formula; symmetry; theory; formation energy from the elements [eV atom⁻¹]
Ga2GeCl8; C2/m; r²SCAN+rVV10; -1.25
Cd2CuCs3Cl9; C2/m; r²SCAN+U+rVV10; -1.65
Ga4Zn7Sr3; C2/m; r2SCAN meta-GGA; -0.31
RbKHI3; Cmcm; r²SCAN+rVV10; -1.09
PbCaSr; Pnma; r2SCAN meta-GGA; -0.76
ZnPd3Sr6; P21/m; r2SCAN meta-GGA; -0.39
Mn4CoO8; C2/m; r²SCAN+U; -1.76
Rh5PdSe8; F-43m; r2SCAN meta-GGA; -0.46
AlFe4V3; Pmmm; r2SCAN meta-GGA; -0.10
La6PuO12; R-3; r2SCAN meta-GGA; -3.58
GaAu5Eu; I-4m2; r2SCAN meta-GGA; -0.46
PdRh2CoLa6; R3; r2SCAN meta-GGA; -0.47
C11H11NO3; P-1; r²SCAN+rVV10; -0.26
Ni2Fe3SbP6O24; R3; r²SCAN+U; -2.12
Fe2LaGe2; I4/mmm; r2SCAN meta-GGA; -0.44
SmHIBr; R3m; r²SCAN+rVV10; -1.60